DFT results

[PBE] TaMoC2 (space group R-3m), at 9 GPa: density of states within about 0.2 eV of the Fermi energy = 0.432 states/eV per atom, average electron speed at the Fermi level = 5.822 10⁵ m/s
[revTPSS] intermetallic YAu2Tl (space group Fm-3m, #225): density of states within about 0.2 eV of the Fermi energy = 0.433 states/eV per atom, average electron speed at the Fermi level = 8.563 10⁵ m/s
[r2SCAN] Cd2SeTe (space group Pmmn, #59): density of states within about 0.2 eV of the Fermi energy = 0.214 states/eV per atom
[PBEsol] MoTiGe2Si2 (space group C2, #5), ε_biax = +2.4% in the (100) plane: density of states within about 0.2 eV of the Fermi energy = 0.446 states/eV per atom, strain-induced change in total energy = 16.33 meV atom⁻¹, ⟨σ_∥⟩ (tension positive) = 7.567 GPa
[PBE] intermetallic BaAg2Al (space group R-3m, #166): density of states within about 0.2 eV of the Fermi energy = 0.552 states/eV per atom, average electron speed at the Fermi level = 5.707 10⁵ m/s
[LDA] CdPbSSe (space group Pmm2, #25) (remark: doubtful): density of states within about 0.2 eV of the Fermi energy = 0.052 states/eV per atom
[LDA] intermetallic Ti3Pb (space group P63/mmc, #194), at the lattice parameters of Ti3Al: density of states within about 0.2 eV of the Fermi energy = 0.988 states/eV per atom
[LDA] intermetallic FeCoMnNi (space group Pmmm, #47), [100] axis strained uniaxially by -2%: density of states within about 0.2 eV of the Fermi energy = 1.516 states/eV per atom, average electron speed at the Fermi level = 2.367 10⁵ m/s, spin polarization P close to the Fermi level = 36.51 %, maximum spin magnetic moment on a single atom = 1.542 μ_B
[PBEsol] intermetallic CrFeZn2 (space group P4/mmm, #123) (remark: not the ground state): density of states within about 0.2 eV of the Fermi energy = 0.788 states/eV per atom, average electron speed at the Fermi level = 2.316 10⁵ m/s, spin polarization P close to the Fermi level = -31.50 %, maximum spin magnetic moment on a single atom = 2.802 μ_B
[WC] RuNiAl4 (space group I4/mmm): density of states within about 0.2 eV of the Fermi energy = 0.466 states/eV per atom
[PBE] CoCu2Al (space group P2/m): density of states within about 0.2 eV of the Fermi energy = 0.566 states/eV per atom, average electron speed at the Fermi level = 3.794 10⁵ m/s
[LDA] V5CN4 (space group R-3m), at 9 GPa: density of states within about 0.2 eV of the Fermi energy = 0.722 states/eV per atom
[LAK] intermetallic Ni4FeRu3 (space group R-3m, #166): density of states within about 0.2 eV of the Fermi energy = 0.857 states/eV per atom, spin polarization P close to the Fermi level = -4.23 %, maximum spin magnetic moment on a single atom = 3.162 μ_B
[PBE] Mo2CoS4 (molybdenum cobalt sulfide) (space group C2/m, #12): density of states within about 0.2 eV of the Fermi energy = 0.514 states/eV per atom
[r²SCAN+D3(BJ)] ReSSe (space group R3m, #160) (remark: doubtful): density of states within about 0.2 eV of the Fermi energy = 0.973 states/eV per atom
[PBEsol] MnZnTe2 (manganese zinc telluride) (space group P-6m2, #187): density of states within about 0.2 eV of the Fermi energy = 0.359 states/eV per atom, average electron speed at the Fermi level = 2.697 10⁵ m/s, spin polarization P close to the Fermi level = -2.12 %, maximum spin magnetic moment on a single atom = 4.198 μ_B
[r2SCAN] SiGe (space group P63/mmc, #194): density of states within about 0.2 eV of the Fermi energy = 0.324 states/eV per atom, average electron speed at the Fermi level = 12.21 10⁵ m/s, ΔE (vs. I-4m2 phase) = 445.2 meV atom⁻¹
[LDA] intermetallic TiAl (space group P4/nmm, #129), -1.5% [100] uniaxial strain, lateral dimensions fixed: density of states within about 0.2 eV of the Fermi energy = 0.939 states/eV per atom
[PBEsol] WMoO6 (space group P4/mmm): density of states within about 0.2 eV of the Fermi energy = 0.087 states/eV per atom, Hill-averaged shear modulus G_H = 124.4 GPa, VRH-averaged elastic modulus E = 317.4 GPa, elastic constant C11 = 615.2 GPa, elastic constant C12 = 47.01 GPa, elastic constant C13 = 47.11 GPa
[LDA] ThCr2Si2-type BaRu2As2 (space group I4/mmm): density of states within about 0.2 eV of the Fermi energy = 0.334 states/eV per atom
[r2SCAN] intermetallic TiNbRu4Al2 (space group R-3m, #166): density of states within about 0.2 eV of the Fermi energy = 0.534 states/eV per atom
[SCAN] rock salt NbC: density of states within about 0.2 eV of the Fermi energy = 0.358 states/eV per atom, average electron speed at the Fermi level = 8.341 10⁵ m/s
[PBE] Nb2CN (space group R-3m), +0.8% uniaxial strain along [0001]: density of states within about 0.2 eV of the Fermi energy = 0.312 states/eV per atom, average electron speed at the Fermi level = 7.211 10⁵ m/s, strain-induced change in total energy = 0.904 meV atom⁻¹, applied uniaxial stress (σ > 0 for tension) = 3.150 GPa
[vdW-DF-cx] hexagonal VBaS3: density of states within about 0.2 eV of the Fermi energy = 0.677 states/eV per atom, spin polarization P close to the Fermi level = 81.93 %, maximum spin magnetic moment on a single atom = 0.781 μ_B